DFT results

Calculations on an In atom (neighbours O at 2.02, 2.07, 2.14, 2.18 and 2.28 Å; nearest metal Zn at 3.03 Å; 2.74 Å from the defect) at an O vacancy holding one H (charge 0; as H on metal; the missing O was bonded to 2 In and 1 Ga; nearest metals Ga at 2.1 Å, Ga at 2.3 Å, In at 2.5 Å, In at 2.7 Å and In at 3.4 Å) in amorphous-phase InGaZnO4 with r²SCAN (remark: a learned potential made the glass; it may ionize in a larger cell; this form is never the stable one in HSE06) yield a net s spin on the atom (in its PAW sphere) of 0.007 electrons, a net p spin on the atom (in its PAW sphere) of 0.003 electrons and a net d spin on the atom (in its PAW sphere) of 0.001 electrons.